First-principles data

Hf2SiC (P63/mmc, hexagonal), neutral missing Si atom (v_Si) by r2SCAN meta-GGA → vacancy-induced Δμ_tot 0.00 Bohr magnetons
Co7NiSi16 (Fm-3m, cubic), P interstitial defect (P_i) by r2SCAN meta-GGA (remark: with one Co atom pushed out of its site) → relaxation volume of one P interstitial 15.6 Å³
ordered Ba0.5Ca0.5ZrO3 (I4mm, tetragonal) by r2SCAN meta-GGA → volume 15 A^3/atom
Ca2Cu2Ga (Immm, orthorhombic), temperature: 300 by self-consistent phonons (a learned potential corrected by r2SCAN, on DFT's structure as the potential relaxed it when warm) → lowest static phonon frequency in the supercell at room temperature (SCPH, r2SCAN-corrected potential) 35 1/cm, lowest static phonon frequency among unit-cell-doubling modes at room temperature from SCPH using an r²SCAN-corrected interatomic potential 62 1/cm, static frequency of the lowest-lying zone-centre optic mode at room temperature by SCPH with an interatomic potential corrected to the r2SCAN level 101 1/cm, anharmonicity score σ^A with quantum zero-point fluctuations at room temperature from SCPH using an r2SCAN-corrected machine-learned potential 0.27, equilibrium volume at room temperature (SCPH, r2SCAN-corrected MLIP) 20.85 A^3/atom, SCPH phonon free energy at room temperature using a machine-learned potential corrected to r2SCAN -35.2 meV/atom